compound, system, functional, remark, "⁶⁷Zn QCC magnitude (C_Q), avg. of 8 sites where the metal is Zn [MHz]", ⁶⁷Zn C_Q magnitude (min of 8 Zn sites) [MHz], maximum magnitude of the ⁶⁷Zn quadrupolar coupling constant C_Q over 8 sites where that atom is Zn [MHz], 1σ dispersion in the magnitude of C_Q (e²qQ/h) for ⁶⁷Zn over 8 zinc sites [MHz]
low-density a-InGaZnO4 (ρ = 5.24 g/cm³), nearest metal to an H on metal at an O vacancy holding one H (charge -1; with two electrons trapped on metals), LAK on r²SCAN geometries, such values missed their lab check; a learned potential made the glass; some sites may ionize in a larger cell; most sites are probably less stable than at charge +1, 28.8, 16.1, 52.3, 12.8